DFT results

When solid Li2(diglyme)(hfac)2(H2O) (disordered molecular crystal modeled as ordered, space group P-1, 2 formula units in the primitive cell) is calculated with r²SCAN+rVV10//rev-vdW-DF2 (remark: the same calculation in rev-vdW-DF2 missed its lab check on differences between like compounds), the sublimation energy excluding zero-point and thermal contributions is 199.4 kJ/mol and the molar enthalpy of sublimation at T = 298 K, taken as the electronic sublimation energy minus 2RT is 194.4 kJ/mol. We ran DD-r²SCAN on C on Si's site in diamond cubic Si (Fd-3m) (in its lowest form at each charge) and found that its Ω_rel at q = 0 is -25.2 Å3, its rate of change of formation energy with (001) in-plane biaxial tensile strain at charge 0 is 197 meV/% and its formation energy change per unit tensile strain under [110] uniaxial stress, defect charge 0 is 92 meV/%. When the electron-attachment-induced cleavage of vapor-phase NbF₅(OH₂) into neutral NbF₄(OH₂) and the atomic fluorine anion is calculated with r²SCAN-D4//ωB97X-D3(BJ) (remark: not checked against measurements), the 0 K thermochemical threshold energy is 2.34 eV. When Al on In's site next to C on O's site in bixbyite In2O3 (Ia-3) (charge +4, C1 symmetry, local vibrational mode: the 5th highest of 7 found about its light atoms, mainly a stretch of O-Al) is calculated with DFT (r2SCAN) (remark: further local modes may be missing), the kinetic energy distribution (KED) fraction for the more weakly contributing of 2 O atoms located 1.77 Å from the defect Al is 0.02 and the displacement angle θ relative to ⟨110⟩ (defect Al) is 20 degrees. We ran ωB97M-V//ωB97X-D3(BJ) on gaseous SnCl3(dmae) (name: trichloro(2-dimethylaminoethoxo)tin) and found that its Cl 3p character of the added electron's orbital in the geometry-optimised anion is 38 %, its Sn 5s character of the added electron's orbital in the geometry-optimised anion is 33 %, its Sn 5p character of the added electron's orbital in the geometry-optimised anion is 15 %, its N 2p character of the added electron's orbital in the geometry-optimised anion is 4 % and its root-mean-square orbital radius r_rms of the excess electron (relaxed anion) is 2.3 Å. We ran transition-state theory with Eckart tunneling on PW6B95-D3(BJ)//ωB97X-D3(BJ) on the gas-phase reaction CoCp2 + Si(OH)4 → Co(OSi(OH)3)Cp + CpH (second reactant: a molecular model of a silanol, in a model with no Si-H; surface modeled: silica) (remark: not checked against measurements; needs a change of spin, so may be far slower) and found that its log10 k at 100 °C (quartet path, high-pressure limit, k in cm³ molecule⁻¹ s⁻¹) is -22.8, its log10 k at 200 °C (quartet path, high-pressure limit, k in cm³ molecule⁻¹ s⁻¹) is -21.0, its log10 k at 300 °C (quartet path, high-pressure limit, k in cm³ molecule⁻¹ s⁻¹) is -19.8 and its log10 k at 400 °C (quartet path, high-pressure limit, k in cm³ molecule⁻¹ s⁻¹) is -18.9. When an ordered monolayer of the carboxylic acid C12H24O2 (R-COOH → RCOO* + H*, R = undecyl, H* on a surface anion) on unmodified HfO₂(001) in the monoclinic phase (1-molecule cell, 3.79 molecules/nm²) is calculated with BEEF-vdW on rev-vdW-DF2 geometries (remark: not checked against measurements; includes a rearrangement of the surface), the monolayer formation energy per molecule from the uncoated substrate and the vapor (negative values favorable) is -2.43 eV. When Li at an interstitial site (Liᵢ) in germanium is calculated with hybrid DFT (HSE06) (remark: a lower state may be missing; this method missed its lab check), the max. stable charge state q is 1 e and the lowest stable charge state is 0.00 e.